Simulation summary

DD-RSH-CAM with spin-orbit coupling gives GeSi3C4 (I-42m) a computed band-gap energy of 2.5 eV.

HSEsol predicts that Ba8AgBi8Cl39 (P2) has a formation energy per atom of -1.7 eV atom⁻¹.

r2SCANh predicts that RbOCN (Ima2, orthorhombic) has a computed smallest valence-to-conduction band separation at the same k-point of 6.09 eV, a crystal density of 2.92 g cm⁻³ and an E_compound − E_competing phases of 38 meV atom⁻¹.

RPBE predicts that the (001) Co3Ru3In2Al4 surface (P4/mmm, tetragonal) has a DFT (RPBE) adsorption energy for H* of -0.44 eV.

hybrid DFT (HSE06) predicts that cubic GaAs has a computed smallest valence-to-conduction band separation at the same k-point of 1.34 eV and a computed band gap with SOC of 1.22 eV. As measured, it has a band gap of 1.42 eV (300 K, bulk) and a band gap of 1.4 eV (cubic, 298 K).

r2SCAN+rVV10 gives Fe4GaS8 (F-43m, cubic) a formation energy per atom of -0.5 eV atom⁻¹.

r2SCAN+rVV10 predicts that B6As (R-3m) has a net magnetic moment μ of 0.0 Bohr magnetons per atom.

DFT (PBEsol) gives CeAl4 (I4/mmm, tetragonal) (remark: the magnetic order is undecided) a net magnetic moment μ of 0.0 Bohr magnetons per atom.